First-principles data

When Mg2Ga2O5 (P63/mmc) is calculated with GGA-PBEsol (remark: doubtful), the hole effective mass m_h* harmonically averaged over directions is 1.784 m_e.